Simulation summary

According to HSE06 hybrid DFT, Sc_In in InTe (space group #225) (on 1 of 16 sublattice sites) (remark: doubtful: it includes the strain energy of another functional's geometry) has a substitution energy of -2.20 eV.